According to PET-OMat-S (machine-learned potential), titanium tantalum nitride (TiTaN2) (space group P4/mmm, no. 123) (+3% biaxial strain in the (001) plane) has an energy relative to the unstrained cell of 35.20 meV/atom and a mean in-plane stress, positive in tension of 16.98 GPa.